Computed values

| Formula | Symmetry | Method | Result |
|---|---|---|---|
| C6H9BBr3P | P21/c | r²SCAN+rVV10 | nearest-neighbour bond length d(C–H) 1.08 Å; nearest-neighbour bond length d(C–P) 1.79 Å; nearest-neighbour bond length d(B–P) 1.95 Å; nearest-neighbour bond length d(B–Br) 2.01 Å |
| Ta(PO4)2 | Pnma | r²SCAN | nearest-neighbour bond length d(P–O) 1.49 Å; nearest-neighbour bond length d(Ta–O) 1.93 Å |
| Ti4Ru5Zn | P4/mmm | r²SCAN | nearest-neighbour bond length d(Ti–Ru) 2.57 Å; nearest-neighbour bond length d(Ru–Zn) 2.65 Å |
| Fe2VTe4 | C2/m | r²SCAN | nearest-neighbour bond length d(Fe–Te) 2.63 Å; nearest-neighbour bond length d(V–Te) 2.79 Å |
| PuGa3 | P63/mmc | r²SCAN | NN Ga–Ga separation 2.77 Å; nearest-neighbour bond length d(Pu–Ga) 3.04 Å |
| TiPd5Au4 | C2/m | r²SCAN | nearest-neighbour bond length d(Ti–Pd) 2.71 Å; nearest-neighbour bond length d(Pd–Au) 2.75 Å |
| Ca2AgZn3 | Fmmm | r²SCAN | NN Zn–Zn separation 2.53 Å; nearest-neighbour bond length d(Ag–Zn) 2.63 Å; nearest-neighbour bond length d(Ca–Zn) 3.19 Å; nearest-neighbour bond length d(Ca–Ag) 3.20 Å |
| Na3PdGa3O8 | R-3m | r²SCAN | nearest-neighbour bond length d(Ga–O) 2.01 Å; nearest-neighbour bond length d(Pd–O) 2.01 Å; nearest-neighbour bond length d(Na–O) 2.37 Å |